Computed values

compound & space group & case & theory & lowest of the three local vibrational mode energies of Br (host atoms fixed) [meV] & intermediate ħω of the three localized Br modes in a rigid host lattice [meV] & ħω_max of the three Br modes (fixed host) [meV] \\
\hline
TiSi2 & Fddd & interstitial Br, most stable site, Br takes a site of Si and pushes that atom out, Br next to 5 Ti and 10 Si, host Si displaced off the lattice sites & r²SCAN & 20 & 23 & 24 \\